We ran RPBE on intermetallic Mg₁₄Rh₆IrCu₂₁ (space group R3̄, no. 148) (remark: +2.54 eV on another face) and found that its energy of carbon adsorption with the revised Perdew–Burke–Ernzerhof (RPBE) functional is 2.83 eV.